[transition-state theory on ωB97M-V//r²SCAN+rVV10] aminated monoclinic HfO2(001), with 3.8 bridging NH2 and 3.8 bridging OH per nm², reaction NH2* + BuSH → SBu* + NH3 (BuSH = butanethiol), 1.06 nm² cell, gas at 10 Pa (remark: r2SCAN+rVV10 missed its lab check on sticking probabilities; the slab has a lower form): Arrhenius activation energy referenced to the adsorbed state at 250 °C = 0.63 eV, log10 of the forward rate constant from the adsorbed state (s⁻¹) at 250 °C = 6.5, common logarithm of the rate coefficient for the reverse process (per second) at 250 °C = 9.8, log10 of the reactive sticking coefficient at 250 °C = -3.6
[transition-state theory on optB88-vdW//r²SCAN+rVV10] amorphous Si3N4, surface groups: 4.3 NH2/nm² + 4.3 NH/nm², reaction N-H* + Hf(MeCp)2Me(OMe) → N-Hf(MeCp)2(OMe)* + CH4 (Hf(MeCp)2Me(OMe) = methoxo(methyl)bis(methylcyclopentadienyl)hafnium) at a full inhibitor layer of butanal (bound by butanal → C4H8O*; 0.9 per nm²), in-plane cell area 1.16 nm², pressure of the gas 10 Pa (remark: not checked against measurements; its edge-sharing tetrahedra may be unusually reactive; one patch of a glass that a learned potential made; the slab has a lower form; with estimated vibrations): Arrhenius activation energy referenced to the adsorbed state at 250 °C = 1.03 eV, log10 of the forward rate constant from the adsorbed state (s⁻¹) at 250 °C = 1.0, common logarithm of the rate coefficient for the reverse process (per second) at 250 °C = -3.9, log10 of the reactive sticking coefficient at 250 °C = -5.3
[transition-state theory on optB88-vdW//r²SCAN+rVV10] a-SiO2 (4.1 OH/nm²), reaction Hacac → acac* + H* (by O-H scission, opening one of the surface's Si-O bonds; Hacac = acetylacetone (enol)), in-plane cell area 1.45 nm², pressure of the gas 10 Pa (remark: r2SCAN+rVV10 missed its lab check on sticking probabilities; one patch of a glass that a learned potential made; the slab has a lower form; with estimated vibrations): Arrhenius activation energy referenced to the adsorbed state at 250 °C = 1.34 eV, log10 of the forward rate constant from the adsorbed state (s⁻¹) at 250 °C = -0.9, common logarithm of the rate coefficient for the reverse process (per second) at 250 °C = 2.5, log10 of forward reaction events per site per second at 250 °C, disregarding the reverse reaction = -2.8
[transition-state theory on rev-vdW-DF2//r²SCAN+rVV10] bare (110) face of tungsten, reaction HfCl4 → HfCl3* + Cl* at a full inhibitor layer of ethanol (bound by EtOH → C2H5O* + ½ H2; 6.7 per nm²), in-plane cell area 1.48 nm², pressure of the gas 10 Pa (remark: not checked against measurements; from a constrained structure, not a true saddle; includes a rearrangement of the surface; the inhibitors move aside, over an unknown barrier; the top may be a constrained point on the way into the layer; with estimated vibrations): Arrhenius activation energy referenced to the adsorbed state at 250 °C = 1.34 eV, log10 of the forward rate constant from the adsorbed state (s⁻¹) at 250 °C = -0.7, log10 of the reactive sticking coefficient at 250 °C = -14.7
[transition-state theory on optB88-vdW//r²SCAN+rVV10] a-Ta2O5 (4.7 OH/nm²), reaction O-H* + Ru(tmm)(CO)3 → O-Ru(CO)3(tmm·H)* (Ru(tmm)(CO)3 = tricarbonyl(trimethylenemethane)ruthenium) at a full inhibitor layer of aniline (bound by aniline + OH* → C6H6N* + H2O; 3.9 per nm²), less one molecule per cell,, in-plane cell area 1.27 nm², pressure of the gas 10 Pa (remark: not checked against measurements; one patch of a glass that a learned potential made; the slab has a lower form; with estimated vibrations): Arrhenius activation energy referenced to the adsorbed state at 250 °C = 1.10 eV, log10 of the forward rate constant from the adsorbed state (s⁻¹) at 250 °C = 1.7, common logarithm of the rate coefficient for the reverse process (per second) at 250 °C = 2.7, log10 of forward reaction events per site per second at 250 °C, disregarding the reverse reaction = -5.4
[transition-state theory on rev-vdW-DF2//r²SCAN+rVV10] bare (111) face of platinum, reaction MoCp2H2 → C10H11Mo* + H* (by C-H scission; MoCp2H2 = bis(cyclopentadienyl)dihydridomolybdenum), in-plane cell area 1.07 nm², pressure of the gas 10 Pa (remark: this method missed its lab check on sticking probabilities; its electronic state is in doubt; the adsorbed molecule has a nearly broken bond; with estimated vibrations): Arrhenius activation energy referenced to the adsorbed state at 250 °C = 0.72 eV, log10 of the forward rate constant from the adsorbed state (s⁻¹) at 250 °C = 6.8
[transition-state theory on rev-vdW-DF2//r²SCAN+rVV10] amorphous Al2O3 with 7.2 OH per nm², reaction O-H* + Mo(NtBu)2(NMe2)2 → O-Mo(NtBu)2(NMe2)* + HNMe2 (Mo(NtBu)2(NMe2)2 = bis(tert-butylimido)bis(dimethylamido)molybdenum) at a full inhibitor layer of (dimethylamino)trimethylsilane (bound by SiMe3(NMe2) + H* → SiC3H9* + C2H7N; 2.7 per nm²), less one molecule per cell,, 1.11 nm² cell, gas at 10 Pa (remark: not checked against measurements; crowded by its periodic images; from a constrained structure, not a true saddle; one patch of a glass that a learned potential made; the slab has a lower form; the true top may be higher; with estimated vibrations): Arrhenius activation energy referenced to the adsorbed state at 250 °C = 0.98 eV, log10 of the forward rate constant from the adsorbed state (s⁻¹) at 250 °C = 0.7
[transition-state theory on ωB97M-V//r²SCAN+rVV10] hydroxylated ZrO2(-111) in the monoclinic phase, with 4.5 bridging OH/nm², reaction [C4H10O3P]H* + Ru(EtCp)2 → [C4H10O3P]Ru(EtCp)* + EtCpH (Ru(EtCp)2 = bis(ethylcyclopentadienyl)ruthenium) at a full inhibitor layer of butylphosphonic acid (bound by BuPO3H2 + OH* → PC4H10O3* + H2O; 4.5 per nm²), less one molecule per cell,, in-plane cell area 1.33 nm², pressure of the gas 10 Pa (remark: not checked against measurements; from a constrained structure, not a true saddle; the reference layer relaxed to a lower form; with estimated vibrations): Arrhenius activation energy referenced to the adsorbed state at 250 °C = 3.30 eV, log10 of the forward rate constant from the adsorbed state (s⁻¹) at 250 °C = -19.3, common logarithm of the rate coefficient for the reverse process (per second) at 250 °C = 1.4, log10 of the reactive sticking coefficient at 250 °C = -27.8
[transition-state theory on r²SCAN+rVV10] bare (0001) face of ruthenium, reaction SiH(NMe2)3 → Si(NMe2)3* + H* (SiH(NMe2)3 = tris(dimethylamino)silane) at a full inhibitor layer of aniline (bound by aniline → C6H6N* + ½ H2; 1.9 per nm²), in-plane cell area 1.57 nm², pressure of the gas 10 Pa (remark: not checked against measurements; from a constrained structure, not a true saddle; with estimated vibrations): Arrhenius activation energy referenced to the adsorbed state at 250 °C = 0.11 eV, log10 of the forward prefactor in s⁻¹ at 250 °C, with the adsorbed state as the initial state = 10.4, log10 of the forward rate constant from the adsorbed state (s⁻¹) at 250 °C = 9.3, common logarithm of the rate coefficient for the reverse process (per second) at 250 °C = 9.4, log10 of the reactive sticking coefficient at 250 °C = -0.8
[transition-state theory on optB88-vdW//r²SCAN+rVV10] TiN(111) fully covered by NH groups sitting where the next N atoms would be, reaction N-H* + MoCl5 → N-MoCl4* + HCl, in-plane cell area 0.93 nm², pressure of the gas 10 Pa (remark: r2SCAN+rVV10 missed its lab check on sticking probabilities; a lower path may exist; crowded by its periodic images; the adsorbed molecule is an ion): Arrhenius activation energy referenced to the adsorbed state at 250 °C = 1.45 eV, log10 of the forward rate constant from the adsorbed state (s⁻¹) at 250 °C = -2.2
[transition-state theory on rev-vdW-DF2//r²SCAN+rVV10] bare C54-TiSi2(001), reaction Ru(acac)2(CO)2 → Ru(acac)(CO)2* + acac* (with further changes of bonds; Ru(acac)2(CO)2 = bis(acetylacetonato)dicarbonylruthenium), 1.57 nm² cell, gas at 10 Pa (remark: this method missed its lab check on sticking probabilities; a higher saddle may lie on the way; a lower, reacted state exists; crowded by its periodic images; includes a rearrangement of the surface; its electronic state is in doubt; other bonds change too; the adsorbed molecule has a nearly broken bond; the slab has a lower form): Arrhenius activation energy referenced to the adsorbed state at 250 °C = 1.19 eV, log10 of the forward rate constant from the adsorbed state (s⁻¹) at 250 °C = 3.4, log10 of forward reaction events per site per second at 250 °C, disregarding the reverse reaction = 3.3
[transition-state theory on r²SCAN+rVV10] Cu2O(100) surface bearing 5.6 bridging OH groups per nm², representing the native oxide of copper, reaction O-H* + WCl5 → O-WCl4* + HCl, in-plane cell area 1.43 nm², pressure of the gas 10 Pa (remark: this method missed its lab check on sticking probabilities; a lower, reacted state exists; an electron probably moves on adsorption; includes a rearrangement of the surface; with estimated vibrations): Arrhenius activation energy referenced to the adsorbed state at 250 °C = 0.56 eV, log10 of the forward prefactor in s⁻¹ at 250 °C, with the adsorbed state as the initial state = 13.4, log10 of the forward rate constant from the adsorbed state (s⁻¹) at 250 °C = 8.0